KS2AtO8 in C2/m | DFT-HSE06 | theoretical bandgap energy 3.9 eV
Y2Ag3SnSe6 in C2/m | DFT-r2SCAN | theoretical bandgap energy 0.0 eV
NiSbO2Cl in P2_1/m | DFT-HSE06 | theoretical bandgap energy 3.2 eV
K2CeReO6 in P4mm | DFT-HSE06 | theoretical bandgap energy 1.3 eV
BaInSn3 in Cmcm | DFT-r2SCAN | theoretical bandgap energy 0.0 eV
In5IBr4 in C2/m | DFT-HSE06 | theoretical bandgap energy 1.3 eV
C16H28Cu4I4N4O2S2 in P-1 | DFT-HSE06 | theoretical bandgap energy 4.2 eV
RbKSnBr4 in I4mm | DFT-HSE06 | theoretical bandgap energy 1.5 eV
SrRhO3 in Cmcm | DFT-HSE06 | theoretical bandgap energy 0.0 eV
jadarite NaLiHSiB3O8 | DFT-HSE06 | theoretical bandgap energy 7.2 eV
La5Au2Sb in I4/mcm | DFT-r2SCAN | theoretical bandgap energy 0.0 eV
Ba2Pd(AsO4)2 in C2/m | DFT-r2SCAN | theoretical bandgap energy 2.0 eV
LaNbIr2Al in I-4m2 | DFT-r2SCAN | theoretical bandgap energy 0.0 eV
FrK2At3 in P-3m1 | r2SCAN+rVV10 | theoretical bandgap energy 3.4 eV
Co(SO4)2 in C2/m | r2SCAN+U+rVV10 | theoretical bandgap energy 1.3 eV
B2S3 in P2_1/c | DFT-HSE06 | theoretical bandgap energy 2.9 eV [experiment: B2S3 (phase not stated): band gap 3.7 eV]